Computed values

Compound; Symmetry; Case; Functional; Remark; Specific surface energy [J/m²]
Sc2ZnGa; #225; (110) facet, 4.7 Å thick film; PET-OMAD-S (machine-learned potential); -; 1.38
VCoSi; #62; (001) facet, 10.1 Å thick film; BLYP; doubtful: it includes the strain energy of another functional's geometry; 2.37
CsClF; #139; (110) facet, 9.0 Å thick film; r2SCAN+SOC; doubtful: it includes the strain energy of another functional's geometry; 0.13
Sc5TiIn6; Immm; (001) surface, 6.6 Å film; HSE06; doubtful: it includes the strain energy of another functional's geometry; 1.09
Ti4IrRh; P4/mmm; (101) surface, 8.7 Å film; r2SCAN+SOC; -; 2.52
Mg2ZnSSe2; Cmc21; (100) surface, 6.2 Å film; r²SCAN; -; 0.58
BaAu2; #141; (110) facet, 4.7 Å thick film; vdW-DF; doubtful: it includes the strain energy of another functional's geometry; 0.67
TaRuGe; #187; (11-20) facet, 6.4 Å thick film; GAM; -; 2.55
La6SbBi5; #12; (010) facet, 6.9 Å thick film; r2SCAN+D4; doubtful: it includes the strain energy of another functional's geometry; 1.07
Ti3Co2Ga3; #189; (10-10) facet, 17.1 Å thick film; HSE06; doubtful: it includes the strain energy of another functional's geometry; 2.54
NaP; #19; (001) facet, 5.0 Å thick film; GGA-PBEsol; -; 0.33
WPt3; #59; (100) facet, 6.8 Å thick film; r2SCAN+SOC; -; 2.04
rock salt SnTe; #225; (11-20) facet, 17.8 Å thick film; LDA; doubtful: it includes the strain energy of another functional's geometry; 0.43
NbNiGe; #62; (100) facet, 9.4 Å thick film; vdW-DF3-opt1; doubtful: it includes the strain energy of another functional's geometry; 2.89
LiYbCu2P2; #164; (10-10) facet, 3.4 Å thick film; r²SCAN; -; 1.57
Ta2RuCoSi2; R-3m; (11-20) surface, 5.9 Å film; HISS+SOC; doubtful: it includes the strain energy of another functional's geometry; 2.25
IrCo; R-3m; (10-11) surface, 6.8 Å film; GGA-PBEsol; -; 2.81
Au3Ag4; #71; (010) facet, 6.1 Å thick film; GGA-PBEsol; -; 1.19
BaSnO3; #148; (11-20) facet, 5.7 Å thick film; HSE06; -; 0.62
In8GaSn6; #148; (0001) facet, 12.7 Å thick film; LDA; doubtful: it includes the strain energy of another functional's geometry; 0.51
LiBa2AlS4; #11; (001) facet, 15.6 Å thick film; r²SCAN; -; 0.56
La3Pd2Au3; Cmcm; (110) surface, 7.7 Å film; PET-OMAD-S (machine-learned potential); -; 1.09
YFeSi; #129; (100) facet, 10.0 Å thick film; BEEF-vdW; doubtful: it includes the strain energy of another functional's geometry; 1.79
ScCoPtGa; #216; (110) facet, 8.7 Å thick film; r²SCAN; doubtful: it includes the strain energy of another functional's geometry; 1.59